First-principles data

AlBiSrS$_4$ (P2$_1$/m) was studied in r²SCAN shifted to the HSE06 gap with spin–orbit coupling, where its refractive index at 589 nm (along b) equals 3.06, its refractive index at 589 nm (at 40° from a) equals 3.13 and its refractive index at 589 nm (at 22° from c) equals 3.15.

Li$_2$NaAsS$_4$ (I$\bar{4}$2m) was studied in r²SCAN shifted to the HSE06 gap, where its refractive index at 589 nm (across c) equals 2.21 and its refractive index at 589 nm (along c) equals 2.16.

PuAcCaO$_6$ (P$\bar{3}$1c) was studied in r²SCAN shifted to the HSE06 gap, where its refractive index at 589 nm (across c) equals 2.23 and its refractive index at 589 nm (along c) equals 2.16.

Sr2SiF8 (C2/m) was studied in r²SCAN shifted to the HSE06 gap, where its refractive index at 589 nm (along b) equals 1.41, its refractive index at 589 nm (at 31° from c) equals 1.43 and its refractive index at 589 nm (at 51° from a) equals 1.43.

Tl$_3$KBr$_4$ (Cmmm) was studied in r²SCAN shifted to the HSE06 gap with spin–orbit coupling, where its refractive index at 589 nm (along a) equals 2.23, its refractive index at 589 nm (along b) equals 2.22 and its refractive index at 589 nm (along c) equals 2.22.

Within r²SCAN shifted to the HSE06 gap, NdSbO$_4$ (P2$_1$/c) is found to have a refractive index at 589 nm (at 15° from a) of 1.97, a refractive index at 589 nm (at 25° from c) of 2.01 and a refractive index at 589 nm (along b) of 2.02.

Within r²SCAN+rVV10 shifted to the HSE06 gap, C$_2$H$_{12}$F$_6$N$_6$Zr (P$\bar{1}$) is found to have a refractive index at 589 nm (at 59° from a) of 1.46, a refractive index at 589 nm (at 35° from b) of 1.60 and a refractive index at 589 nm (at 33° from c) of 1.61.

Ca$_4$PI$_5$ (C2/m) was studied in r²SCAN+rVV10 shifted to the HSE06 gap, where its refractive index at 589 nm (perpendicular to the ab plane) equals 2.19, its refractive index at 589 nm (along a) equals 2.21 and its refractive index at 589 nm (along b) equals 2.22.

MgTe$_2$F$_{10}$ (Ibam) was studied in r²SCAN+rVV10 shifted to the HSE06 gap, where its refractive index at 589 nm (along a) equals 1.59, its refractive index at 589 nm (along b) equals 1.63 and its refractive index at 589 nm (along c) equals 1.64.

Ba4Si3Br2 (P21/c) was studied in r²SCAN+rVV10 shifted to the HSE06 gap, where its refractive index at 589 nm (at 15° from a) equals 3.08, its refractive index at 589 nm (along b) equals 3.24 and its refractive index at 589 nm (at 27° from c) equals 3.29.

Within r²SCAN+rVV10 shifted to the HSE06 gap, WRb$_2$S$_4$ (Pnma) is found to have a refractive index at 589 nm (along a) of 2.36, a refractive index at 589 nm (along b) of 2.41 and a refractive index at 589 nm (along c) of 2.39.

Within r²SCAN+rVV10 shifted to the HSE06 gap, C$_8$HN$_4$O$_2$Rb (P2$_1$/c) is found to have a refractive index at 589 nm (at 34° from a) of 1.53, a refractive index at 589 nm (along b) of 2.14 and a refractive index at 589 nm (at 28° from c) of 2.80.

Cr$_2$MnSrO$_8$ (P$\bar{3}$m1) was studied in r²SCAN+U shifted to the HSE06 gap, where its refractive index at 589 nm (across c) equals 2.34 and its refractive index at 589 nm (along c) equals 2.23.

Within r²SCAN+rVV10 shifted to the HSE06 gap, C8H7BrO (Cc) is found to have a refractive index at 589 nm (along b) of 1.59, a refractive index at 589 nm (at 24° from c) of 1.83 and a refractive index at 589 nm (at 18° from a) of 2.12.

Within r²SCAN+rVV10 shifted to the HSE06 gap, C$_{14}$H$_{14}$ClNO$_2$S (P$\bar{1}$) is found to have a refractive index at 589 nm (at 41° from c) of 1.64, a refractive index at 589 nm (at 55° from b) of 1.88 and a refractive index at 589 nm (at 16° from a) of 1.96.

C$_5$H$_4$CuN$_2$O$_4$ (P2$_1$/c) was studied in r²SCAN+rVV10 shifted to the HSE06 gap, where its refractive index at 589 nm (nearly perpendicular to the ab plane) equals 1.56, its refractive index at 589 nm (at 6° from a) equals 1.72 and its refractive index at 589 nm (along b) equals 1.83.